When W3Se2Te4 (P3m1) (+1.6% uniaxial strain along [1-100]) is calculated with r2SCAN+rVV10, the mean lateral strain ε_lat is -0.279 %.